At the r2SCAN level, InAl4As4Sb [Imm2] shows a computed bandgap energy of 1.33 eV.

According to HSE06, HfAu4Zn intermetallic [Cmmm] has a computed bandgap energy of 0.00 eV.

According to PBEsol, Hg2Zn4S3Se3 [P3m1] (+2% uniaxial deformation along [0001]) has a computed bandgap energy of 0.39 eV.

According to PBEsol, the hafnium niobium platinum sulfide HfNbPtS6 [P3m1] has a computed bandgap energy of 0.00 eV.

At the LDA level, TiAl3-type NbGa3 shows a computed bandgap energy of 0.00 eV.

According to r2SCAN0, Li3N (lithium nitride) [Pm-3m] (+3% uniaxial deformation along [001]) has a computed bandgap energy of 2.55 eV. In the lab, unstrained Li3N (P6/mmm) shows a band gap of 2.2 eV (300 K).

According to HSE06, LaIr intermetallic [Cmcm] has a computed bandgap energy of 0.00 eV.

At the HSE06 level, Ag2CO3 (silver carbonate) [P2_1/m] (+1.5% (010) biaxial strain) shows a computed bandgap energy of 2.13 eV. As measured, unstrained Ag2CO3 (monoclinic, P21/m) has a band gap of 2.5 eV.

According to evGW0@r2SCAN, RbN3 (rubidium azide) [R-3m] (in the unit cell of KN3) has a computed bandgap energy of 7.14 eV.

According to LDA, the indium aluminum telluride InAlTe3 [P2_1/m] has a computed bandgap energy of 0.45 eV.

According to LDA, V2WRu [Fm-3m] (at 3 GPa) has a computed bandgap energy of 0.00 eV.

According to HSE06, HfAlSe [P4/nmm] (on the lattice of HfGaSe) has a computed bandgap energy of 0.00 eV.

According to HSE06, the lanthanum molybdenum oxide La6MoO12 [R-3] (+1.5% (10-10) biaxial strain) has a computed bandgap energy of 3.75 eV.

At the HSE06 level, the indium copper oxide InCu3O2 [R-3m] (P = 10 GPa) shows a computed bandgap energy of 0.00 eV.

According to sX-LDA, B2CTe [I-42d] has a computed bandgap energy of 0.61 eV.

At the DD-RSH-CAM level, the sodium silver indium sulfide NaAgIn2S4 [I-4] (in the unit cell of NaAgGa2S4) shows a computed bandgap energy of 3.05 eV.